Computed values

Calculations on the reaction SiH3(g) + Cl* → SiH3Cl(g) (abstraction by a radical) at a surface Si atom on Cl-covered Si(111) (1.15 nm² cell) with r2SCAN+rVV10 (remark: its k-points omit Γ, so the gap may be too wide) yield a calculated band gap of the thin slab before the reaction step (surface states included) of 1.19 eV, a calculated electronic gap of the thin slab model with its surface states in the TS structure of 0.43 eV and a calculated post-reaction bandgap of the thin slab with surface states included and any volatile product desorbed of 1.09 eV. Calculations on the etch step (*N)Si(OH)3 + H2O(g) → *NH + Si(OH)4(g) (H2O breaking the last Si-N back bond; once the site has reacted with 2 H2O) on amorphous Si3N4 with 4.3 NH2 and 4.3 NH per nm² (at the Si that starts bonded to O at 1.62, O at 1.64, O at 1.64 and N at 1.75 Å, whose 1.75 Å bond breaks, 1.16 nm² cell) with HSE06-D3(BJ)//r2SCAN+rVV10 (remark: its edge-sharing tetrahedra may be unusually reactive; one patch of a glass that a learned potential made; one site of one small amorphous model; the surface is metastable, as it has a lower form) yield a calculated E<sub>g</sub> (thin slab with surface states, after the step, any gaseous product desorbed) of 4.46 eV, an E<sub>HOMO</sub> of the reacted slab (E<sub>vac</sub> = 0, any gas product removed) of -5.30 eV and a lowest unoccupied energy level of the slab relative to vacuum after the reaction step and removal of any gaseous product of -0.84 eV. Calculations on the etch step (*O)3Si(OH) + H2O(g) → (*O)2Si(OH)2 + *OH (H2O breaking the Si-O back bond, with a neighbouring group of the surface as the proton's relay) on noncrystalline SiO<sub>2</sub> surface with 4.1 OH per 100 Å² (four-coordinate Si site, Si-O = 1.59/1.62/1.64/1.65 Å in the initial state, 1.65 Å bond dissociates, 1.45 nm² periodic cell) with HSE06-D3(BJ)//r2SCAN+rVV10 (remark: one patch of a glass that a learned potential made; one site of one small amorphous model; the surface is metastable, as it has a lower form) yield a calculated initial thin-slab band gap including surface states of 7.32 eV, a vacuum-aligned HOMO level of the starting slab of -9.09 eV, a position of the slab's lowest empty level prior to reaction, with the vacuum level set to zero of -1.78 eV, a calculated thin-slab bandgap (transition state, surface states included) of 7.10 eV and a calculated post-reaction thin-slab bandgap (products adsorbed, surface states included) of 7.27 eV.